BaAgTe2S4 (I-42m) by r2SCAN+rVV10 → ⟨q_Bader⟩(Ag) 0.43 e, ⟨q_Bader⟩(Ba) 1.50 e, ⟨q_Bader⟩(Te) 0.68 e, ⟨q_Bader⟩(S) -0.82 e